Calculated properties

When a (11-20)-oriented Ca2P surface in R-3m (thickness t = 14.6 Å) is calculated with PBEsol, the workfunction is 3.0 eV.
When the point defect Hg(Au) in PtAu in P-6m2 (1 of 18 replaced) is calculated with PBEsol, the lattice parameter a is 2.783 angstrom, the length of lattice vector c is 4.786 angstrom, the ⟨dNN⟩ (dopant site, 12-fold coordination) is 2.842 angstrom and the atomic volume change ΔΩ/Ω0 is 0.303 %.
We ran PBEsol on a (010)-oriented orthorhombic ZrRuP surface (thickness t = 3.9 Å) and found that its surface formation energy is 2.5 J/m2.
When Sn2CSi9 in P3 is calculated with LDA (remark: doubtful: it includes the strain energy of another functional's geometry), the formation enthalpy is 0.1 eV per atom.
When ScIn2AlO6 in Cm is calculated with MACE-MPA-0 (machine-learned potential), the formation enthalpy is -2.5 eV per atom.
When Hf5Zr2N7 in Immm is calculated with PET-OMat-S (machine-learned potential), the formation enthalpy is -1.8 eV per atom.
When a sheet of In2Ga4Se3S3 in Cm (layer count 1) is calculated with LDA, the computed minimum direct energy gap is 1.916 eV.
We ran PBEsol on the (001) surface of rock-salt ScN in Fm-3m (11.2 Å film) and found that its workfunction is 3.6 eV.
We ran PBE0 on the (11-20) surface of Sc2InAlN4 in R-3m (6.3 Å film) and found that its computed bandgap is 2.4 eV.
We ran PBE on the point defect Ga(Sn) (site 1 of 3) in SnC in P6_3mc (x_Ga = 16.7%) and found that its lattice parameter a is 3.555 angstrom, its length of lattice vector c is 17.44 angstrom, its ⟨dNN⟩ (dopant site, 4-fold coordination) is 2.121 angstrom and its atomic volume change ΔΩ/Ω0 is -3.270 %.
When a (0001) film of Fe3Sn (ca. 8 Å thick, outermost tin exchanged for gallium) is calculated with PBEsol, the D(E) averaged from about 0.2 eV below to about 0.2 eV above EF is 0.829 states/eV per atom, the degree of spin polarisation around EF is -46.90 % and the largest single-site spin moment (m_max) is 2.468 Bohr magnetons.
When the (010) surface of ZnAuGe2 in Pmn21 (13.0 Å film) is calculated with PBEsol (remark: doubtful: it includes the strain energy of another functional's geometry), the surface formation energy is 0.7 J/m2.
When ZnZrO3 in C2/m is calculated with PW91, the CBM effective mass is 0.45 m₀.
When the point defect V(Cu)^{0} in fcc Cu (supercell of 27 atoms) is calculated with PBEsol, the D(E) averaged from about 0.4 eV below to about 0.4 eV above EF is 0.306 states/eV per atom.
When the (110) surface of rock-salt InN in Fm-3m (9.8 Å film) is calculated with optB86b-vdW, the workfunction is 4.6 eV.
When a (11-20)-oriented CdZnO2 surface in P3m1 (thickness t = 10.1 Å) is calculated with PBEsol, the ionisation energy is 5.8 eV.